Calculated properties

When chalcopyrite AgGaS2 (space group I-42d) is calculated with AMSET without the carriers' screening of phonons (r²SCAN's bands fitted to HSE06's, with spin-orbit coupling), the polar optical phonon (POP) fraction of intrinsic electron scattering at 300 K is 85 %, the AMSET peak σS² along the most favourable axis divided by σS² along the least favourable axis at equal n-type doping and 300 K is 1.0, the (S²σ)_max along the best-performing axis (n-type, T = 300 K, AMSET) is 3.1 μW/(cm K²), the n-type electrical conductivity from AMSET at a carrier density of 10¹⁹ cm⁻³ and T = 300 K is 227 S/cm and the electron mobility at n = 10¹⁹ cm⁻³ and 300 K (AMSET) is 141 cm2/V·s.